Calculated properties

Within r2SCAN+rVV10, the reaction O-H* + SiMe2(NMe2)2 → O-SiMe2(NMe2)* + HNMe2 (SiMe2(NMe2)2 = bis(dimethylamino)dimethylsilane) on a-HfO2 with an OH site density of 6.7 sites/nm² (1.19 nm² cell) (remark: this method missed its lab check on barriers; one patch of a glass that a learned potential made) is found to have a reaction barrier from the adsorbed state of 0.66 eV and a transition-state energy relative to the separated reactants of -0.57 eV.